Computed values

With DFT (PBEsol), we obtain for PtPdAl2 (Fm-3m) a phonon-limited resistivity at 300 K of 11 μΩ cm.
With DFT (PBEsol), we obtain for GaPtLaAl2 (#107) a phonon-limited resistivity at 300 K of 29 μΩ cm.
With DFT (PBEsol), we obtain for GaInZrSc (#99) a phonon-limited resistivity at 300 K of 34 μΩ cm.
Calculations on NbHfBN (#160) (keeping the HfNbCN lattice) with DFT (PBEsol) yield a phonon-limited resistivity at 300 K of 21 μΩ cm.
Calculations on CuAl4Si (R-3m) (on the lattice of PtAl4Si) with DFT (PBEsol) yield a phonon-limited resistivity at 300 K of 14 μΩ cm.
Calculations on AgCa (#63) with DFT (PBEsol) yield a phonon-limited resistivity at 300 K of 10 μΩ cm.
Calculations on LuSi (lutetium monosilicide) (#63) (keeping the ScSi lattice) with DFT (PBEsol) yield a phonon-limited resistivity at 300 K of 16 μΩ cm. Experiment gives unstrained LuSi (Cmcm) a resistivity of 77 μΩ cm (298 K).
Calculations on Ga3Ru4Zr (#123) with DFT (PBEsol) yield a phonon-limited resistivity at 300 K of 18 μΩ cm.